Computed values

Within r²SCAN on HSE06 geometries, a W interstitial (W_i) in α-Al2O3 (charge +1, spin 1/2, about Ci symmetry, nucleus: Al with 6 O at 1.83 to 2.01 Å, 2.86 Å from the atom with the most spin, mean of 2 alike) (remark: the sign means little, as η is near 1) is found to have a quadrupole coupling eQVzz/h of ²⁷Al of -2.82 MHz.

A C interstitial (C_i) in AlN (charge +3, spin 1/2, about C3v symmetry, nucleus: Al with 3 N at 1.83 to 1.85 Å, 3.86 Å from the atom with the most spin, mean of 3 alike) was studied in PBEsol on HSE06 geometries (remark: this charge is never the stable one; a lower, rearranged state exists), where its quadrupole coupling eQVzz/h of ²⁷Al equals 25.7 MHz and its net spin on the atom (in its Voronoi cell) equals 0.009 electrons.